barium calcium zinc antimonide BaCaZnSb₂ (space group Cmc2₁) by r2SCAN+rVV10 => √⟨u_a²⟩ of Ba at 298 K 0.105 Å, rms displacement of Ba along the b axis at 298 K 0.102 Å, rms thermal displacement of Ba atoms parallel to c at 298 K 0.138 Å, √⟨u_a²⟩ of Ca at 298 K 0.101 Å, rms displacement of Ca along the b axis at 298 K 0.118 Å, rms thermal displacement of Ca atoms parallel to c at 298 K 0.098 Å